Simulation summary

Task: estimate the r2SCAN+rVV10 result for HoRh(100) [Pm-3m] deposited on VN(100) [Fm-3m].
Answer: work of separation 2.74 J/m², shortest distance across 2.37 Å and contact potential 0.27 eV

Q: What does r2SCAN+rVV10 with HSE06 band edges give for CuGaSe2(103) [I-42d] on a BaMg2P2(10-11) [P-3m1] substrate?
A: The valence offset (film less substrate) is -0.87 eV and the conduction offset (film less substrate) is -1.26 eV.

Q: What does r2SCAN+rVV10 with HSE06 band edges give for the Pd2B(101) [Pnnm]/TiP2S6(100) [Fdd2] contact (remark: this method failed a lab check: a barrier's change between two metals on one substrate)?
A: The electron barrier is 0.71 eV and the hole barrier is 1.61 eV.

Q: What does r2SCAN+rVV10 give for HoHg(110) [Pm-3m] deposited on CsAgO(110) [I4/m] (remark: this method failed a lab check: work of separation)?
A: The work of separation is 2.02 J/m².

Q: What does r2SCAN with HSE06 band edges give for amorphous Al2O3 with a Tl3Pt overlayer (remark: a learned potential made the glass; doubtful)?
A: The hole barrier is 4.513 eV.

Task: estimate the r2SCAN+rVV10 result for two-layer CoSb2O3Br2.
Answer: work of separation 0.254 J/m², shear stiffness 10.5 GPa/nm and gap between the layers' outermost nuclei 2.049 Å

Task: estimate the r2SCAN with HSE06 band edges result for a NbIr/ZnO(10-10) Schottky junction (remark: this method failed its lab check).
Answer: electron barrier -0.14 eV and hole barrier 2.64 eV

Task: estimate the r2SCAN+rVV10 result for Mo(110)/rock salt-structured SrO(110).
Answer: spacing 2.10 Å

Q: What does r²SCAN give for a ScCu2Ga/CdS(000-1) Schottky junction?
A: The interface energy is -1.51 J/m².

Task: estimate the r²SCAN result for amorphous Ba0.6Zr0.4O1.4 in contact with GaN (remark: a learned potential made the glass).
Answer: insulator density 5.021 g/cm³ and insulator's optical permittivity 3.519

Q: What does r2SCAN+rVV10 give for Zr(0001) [P6_3/mmc] deposited on Ga3PO7(11-20) [R3m]?
A: The shortest distance across is 2.00 Å.

Q: What does r2SCAN+rVV10 with HSE06 band edges give for P-3m1 CaCd2Sb2(0001) on P-1 Te3SeO8(001)?
A: The valence offset (film less substrate) is 3.49 eV and the conduction offset (film less substrate) is 0.15 eV.

Task: estimate the r²SCAN result for amorphous ZrO2 with a CoSr overlayer (remark: a learned potential made the glass).
Answer: work function of the parted electrode 2.676 eV and unrelaxed work of separation 2.637 J/m²

Task: estimate the dielectric-dependent PBE0 result for amorphous La0.9Hf0.1O1.55 in contact with InAlAs2 (remark: a learned potential made the glass; this method failed its lab check).
Answer: calculated insulator gap 5.159 eV

Q: What does r2SCAN+rVV10 give for PbI2 monolayer in contact with HfN(100) (remark: the sheet didn't stay whole)?
A: The unrelaxed work of separation is 1.627 J/m², the spacing is 3.013 Å, the work function of the contact is 2.297 eV and the change of vacuum level on adding the sheet is 1.872 eV.

Q: What does r2SCAN+rVV10 with HSE06 band edges give for Pm-3m ScAl3(111) on Fd-3m MgRh2O4(111) (remark: this method failed a lab check: a barrier's change between two metals on one substrate)?
A: The electron barrier is 0.26 eV and the hole barrier is 2.86 eV.